With r2SCAN meta-GGA, we obtain for Ir-193 Mossbauer data on Ca₂Ir₂ZnAl (Ibam) an Ir Mössbauer isomer shift with respect to iridium metal of 1.59 mm/s.

With r2SCAN+rVV10, we obtain for K₃La₂AcS₆ (C2/m) an electron effective mass for density of states calculations of 1.5 mₑ, an effective conduction band density of states (300 K) of 4.5e+19 cm^-3, an energy separation to the next conduction band of 0.25 eV, a hole eff. mass of 2.6 mₑ, a valence-band density-of-states effective mass of 3.9 mₑ and an effective density of states in the valence band at 300 K of 1.9e+20 cm^-3.

Calculations on Cs₃AmF₈ (I4/mmm) with r2SCAN meta-GGA yield a conduction-band effective mass parallel to the ab plane of 30 mₑ.

With r2SCAN meta-GGA, we obtain for TlOsF₆ (R3̄m) a cell volume per atom of 16.9 Å³/atom.

With r2SCAN meta-GGA, we obtain for Ba2Mg3Ga (R-3m) a volume-normalised absorption cross-section of a small spherical particle in water over 400–700 nm of 25 μm²/μm³ and a volume-normalised absorption cross-section of a small spherical particle in water over 700–1350 nm of 6.0 μm²/μm³.

Calculations on Gd₅Tc₂O₁₂ (C2/m) with r2SCAN shifted to the HSE06 gap yield a zero-frequency electronic refractive index of 2.52, a high-frequency dielectric constant of 6.37, a real refractive index (589 nm) of 2.19, a static electronic birefringence of 0.764, a birefringence Δn at 589 nm of 0.376 and a direct absorption onset at α = 1 μm⁻¹ of 1.28 eV.

Calculations on Nb₆RhC₄ (Cmcm) with r2SCAN meta-GGA yield an interband contribution to ε2 at 3 eV of 15 and an interband contribution to ε2 at 5 eV of 12.

Calculations on NbRhAl (P6₃/mmc) with r2SCAN meta-GGA yield an unscreened free-electron (Drude) plasma energy of 5.00 eV, a lowest principal unscreened plasma frequency of 4.02 eV, a position of the lowest plasmon resonance of 19.30 eV, a localized surface plasmon resonance quality factor −ε1/ε2 at 633 nm of 0.27, a solar energy absorption of an opaque layer of 36 % and a visible light transmittance of a 10 nm film of 16 %.